Calculated properties

In experiments on SrCO3 (Pnma), the formation enthalpy is -1218.4 kJ/mol (298 K). At the r2SCAN+D3(BJ)-ATM level, SrCO3 (space group R3m) shows an enthalpy of formation of -2.48 eV atom⁻¹.
According to PET-OMat-S (machine-learned potential), Mo1 Si8 W2 Zr1 (space group #47) has an enthalpy of formation of -0.36 eV atom⁻¹.